Simulation summary

crystal; space group; system; method; result
RuNiAl2; P4/mmm; -; PBEsol; "electronic density of states near the Fermi level (within about 0.2 eV) 0.351 states/eV per atom; average Fermi velocity 5.283 10⁵ m/s; Hill shear modulus 108.8 GPa; E_VRH 274.5 GPa; C11 303.6 GPa; C12 140.4 GPa"
HfZrB4; P6/mmm, no. 191; -2% biaxial strain in the (10-10) plane; LDA; "electronic density of states near the Fermi level (within about 0.2 eV) 0.098 states/eV per atom; E_strained − E_unstrained 16.62 meV per atom; ⟨σ∥⟩ (tension positive) -14.25 GPa"
D022 ZrAl3; -; -; HSEsol; "electronic density of states near the Fermi level (within about 0.2 eV) 0.252 states/eV per atom; average Fermi velocity 8.123 10⁵ m/s"
MgGe2; R-3m, no. 166; -; LDA; "electronic density of states near the Fermi level (within about 0.2 eV) 0.261 states/eV per atom; average Fermi velocity 8.049 10⁵ m/s"
SnV2S5Te; P3m1, no. 156; +0.5% biaxial strain in the (0001) plane; r2SCAN+D3(BJ); "electronic density of states near the Fermi level (within about 0.2 eV) 0.136 states/eV per atom; spin polarization near the Fermi level 84.11 %; largest atomic spin magnetic moment 1.278 μB; E_strained − E_unstrained 0.614 meV per atom; ⟨σ∥⟩ (tension positive) 0.966 GPa"
ThSi2-type BaGe2; -; -; rMS-RPBEl; electronic density of states near the Fermi level (within about 0.2 eV) 0.393 states/eV per atom
Ta2WS2Se4; P3m1, no. 156; -; HSE06+D3(BJ); electronic density of states near the Fermi level (within about 0.2 eV) 0.342 states/eV per atom
Bi-IV; Cmce, no. 64; -2% uniaxial strain along [010]; PBEsol+D3(BJ); electronic density of states near the Fermi level (within about 0.2 eV) 0.547 states/eV per atom